Simulation summary

[TASK] epsilon-FeSi, Fe-site Ni, 1 out of 16 (remark: doubtful: the moment doesn't fit the electron count, so bands are partly filled on this k-mesh): cell spin magnetic moment = 15.51 μB, maximum local spin moment = 1.462 μB
[DFT-LDA] Ru2Ir3Zn [P4/mmm], (110) surface, 3.8 Å film: work function Φ = 4.96 eV